Compound, Space group, Case, Theory, Remark, Result
Si, Fd-3m, "interstitial Ru at the 90° Shockley partial, Burgers vector 1/6⟨112⟩, line along ⟨110⟩, glide plane (111), core structure: glide set, with the double-period reconstruction, one defect per 15.4 Å of line", dielectric-dependent r2SCAN hybrid on r2SCAN geometries, the same calculation in r2SCAN missed its lab check, binding energy to the dislocation in charge state 0 (positive = attractive) 0.52 eV
wurtzite AlN with Ca on 8.33% of the cation sites and Sn on 8.33% of the cation sites, -, "stress-free, one quasi-random Al40Ca4Sn4N48 cell, uniform polarization reversal through the layered hexagonal structure", r²SCAN, not checked against measurements, polarization reversal barrier 251.9 meV per formula unit; energy difference between the reversed and initial states at fixed dopant positions 6.3 meV per formula unit; Ps = ΔP/2 along the c axis 126.8 μC cm⁻²